Simulation summary

Task: estimate the SevenNet-l3i5+D3(BJ) (machine-learned potential) result for HgCdSeTe (space group R3m, no. 160).
Answer: elastic modulus C$_{44}$ 8.46 GPa, Poisson's ratio (Hill) 0.387, polycrystalline longitudinal sound velocity 2.845 km/s, polycrystalline transverse sound velocity 1.221 km/s and elastic Debye temperature θ$_{D}$ 129.4 K

Q: What does DFT (LDA) give for GaBP$_{2}$ (space group P$\bar{4}$m2, no. 115) (-3% biaxial strain in the (001) plane, other dimensions held)?
A: The computed energy gap is 0.00 eV.

Q: What does DFT-PBEsol give for NbRh3 (space group Pm-3m)?
A: The elastic modulus C$_{44}$ is 202.7 GPa, the direction-averaged ω$_{p}$ is 5.691 eV, the direction-averaged resistivity scaling figure of merit (ρ$_{0λ}$) is 9.373 10⁻¹⁶ Ω m², the Poisson's ratio (Hill) is 0.256, the polycrystalline longitudinal sound velocity is 6.556 km/s and the polycrystalline transverse sound velocity is 3.754 km/s.

Task: estimate the mBJ result for Y$_{3}$AlO$_{6}$ (space group R3, no. 146).
Answer: electron effective mass 1.96 m_e

Task: estimate the DFT-PBE result for Mo$_{2}$CuNiAl$_{8}$ (space group P4/mmm, no. 123) (-3.6% biaxial strain in the (100) plane).
Answer: N(E) within ~0.4 eV of E$_{F}$ 0.212 states/eV per atom

Task: estimate the DFT-r2SCAN result for an atomically thin sheet of MoSTe (remark: doubtful).
Answer: CBM depth below vacuum 5.28 eV

Task: estimate the GFN1-xTB (tight binding) result for an atomically thin sheet of PtSSe (+2.4% biaxial strain in its plane).
Answer: total energy per atom referenced to zero strain 9.991 meV/atom and mean in-plane stress (σ$_{xx}$ + σ$_{yy}$)/2 (negative in compression) 1.669 N/m

Task: estimate the r²SCAN+rVV10 result for Cd3SSeTe (space group Cc) (remark: doubtful: it includes the strain energy of another functional's geometry).
Answer: energy relative to the Cm ordering with 71% unlike pairs -0.443 meV/atom